DFT results

According to r2SCAN, CuPtRh2 (R3m, #160) has an interband ε2 (0.5 eV) of 225, an interband ε2 (0.75 eV) of 125, an interband ε2 (1 eV) of 66, an interband ε2 (1.25 eV) of 40, an interband ε2 (1.5 eV) of 33 and an interband ε2 (2 eV) of 22.
According to r2SCAN, Au2RhNi (P4mm, #99) has an interband ε2 (3 eV) of 10 and an interband ε2 (5 eV) of 5.0.